- o-Hf0.5Zr0.5O2(100) on a-SiO2, Hf atom (bonded to 5 O at 1.94 to 2.32 Å and 1 Zr at 3.38 Å; 1.8 Å from the defect's centre; 1.5 Å into the orthorhombic Hf0.5Zr0.5O2 from the interface) at an O vacancy (charge -2; 1.8 Å into the orthorhombic Hf0.5Zr0.5O2 from the interface) in a stack: HSE06 (remark: one small model of the interface; the alloy is an ordered stand-in) Hf IAO charge (ground state) 1.08 e
- amorphous SiO2 with an amorphous HfO2 overlayer, Hf atom (bonded to 7 O at 2.03 to 2.33 Å; 0.2 Å into the amorphous HfO2 from the interface) in a stack: HSE06 (remark: one small model of the interface) Hf IAO charge (ground state) 1.64 e
- amorphous HfO2 on amorphous Al2O3, Hf atom (bonded to 7 O at 2.03 to 2.40 Å; 0.6 Å into the amorphous HfO2 from the interface) in a stack: HSE06 (remark: one small model of the interface) Hf IAO charge (ground state) 1.58 e